Computed values

Calculations on Si3H8 on Si-terminated C54 TiSi2(111) with 8.8 preadsorbed Br atoms per nm² (slab area 1.36 × 10⁻¹⁴ cm² per cell) with r2SCAN+rVV10//rev-vdW-DF2 (remark: the same calculation in rev-vdW-DF2 missed its lab check on clean surfaces; the surface itself rearranges; the layer rearranges into a lower form than its reference; it may split as it lands; an adsorbed state may be short-lived; the search may have missed a lower arrangement of the layer; may include a further rebuilding of the surface; the layer is metastable; it binds differently on the clean surface) yield a change in E_ads with respect to the pristine surface (positive = less strongly bound) of 0.50 eV.